Task: estimate the DD-r2SCAN result for an oxygen vacancy adjacent to a carbon-for-oxygen substitution (VO–CO) in baddeleyite-type HfO2 (on O bonded to 4 Hf at 2.20 Å on average and O bonded to 3 Hf at 2.08 Å on average, magnetization 1 μB per cell at charge +1 and 0 μB per cell at charge 0) (remark: one charge is never the lowest (negative U); the host also self-traps holes; such barriers missed their lab check, and real ones can be far lower).
Answer: Marcus-theory energy barrier to hole capture, initial charge 0 0.74 eV

Task: estimate the HSE06 + one-dimensional multiphonon theory result for O on C's site next to Sc on Si's site in 4H-SiC in P63mc (on the hexagonal site of C and the quasi-cubic site of Si, net spin 1 μB at charge 0 and 0 μB at charge -1) (remark: such values missed their lab check badly, and real capture can be far faster).
Answer: direct nonradiative multiphonon electron capture cross section at room temperature, initial charge state 0 9.9e-15 cm², direct nonradiative multiphonon electron capture cross section at T = 150 K, initial charge state 0 1.6e-14 cm², direct nonradiative multiphonon electron capture cross section at T = 450 K, initial charge state 0 7.1e-15 cm², direct multiphonon rate coefficient for electron capture at room temperature into the defect with initial charge q = 0 1.9e-07 cm³/s and activation energy of the electron capture cross-section near 300 K, charge state 0 -0.02 eV

Q: What does B3LYP-D4/C-PCM with 12 explicit outer waters give for aqueous [Zr(C9H6NO)(OH)(H2O)4]²⁺ (pentagonal bipyramidal, singlet, ligand bound by 1 phenolic O and 1 ring N; ligand, in any protonation state: 8-hydroxyquinolinate)?
A: The average zirconium–phenolic O bond length is 2.110 Å, the avg. d(Zr–N_ring) is 2.354 Å, the d_avg(Zr–OH) is 1.978 Å, the Zr–water bond distance (avg.) is 2.249 Å, the hydrogen-bond number NHB (donor: solute, acceptor: outer waters) is 7 and the hydrogen-bond number NHB (donor: outer waters, acceptor: solute) is 3.

Q: What does HSE06 ΔSCF give for a Ga atom (bonded to 1 O at 1.85 Å and 2 N at 1.90 to 1.91 Å; 2.3 Å from the defect's centre; 0.6 Å into the GaN from the interface at the Ga face (0001) of GaN) at an N vacancy with added F (charge +2; 1.3 Å into the GaN from the interface at the Ga face (0001) of GaN) in a stack of (0001) GaN capped with Al2O3 (remark: atoms' shifts narrowly missed their lab check; one small model of the interface; the glass has partly ordered)?
A: The EB(Ga 2p, with defect) − EB(Ga 2p, same atom without defect) is 1.62 eV.